Computed values

1. Magnéli phase tetravanadium heptoxide: an independent-particle absorption spectrum (r2SCAN+U) maximum theoretical power conversion efficiency (PCE) of a solar absorber layer 100 nm thick 3.3 %